Calculated properties

Cr$_{3}$N$_{2}$, film, in (0001) orientation,, roughly 7 Å in thickness, outermost N sites occupied by P by TM => work function 5.4 eV
Cd$_{2}$Zn$_{2}$S$_{3}$Se [R3m], (11$\bar{2}$0) surface plane, film thickness 6.0 Å by DFT (LDA) => ionization energy 5.9 eV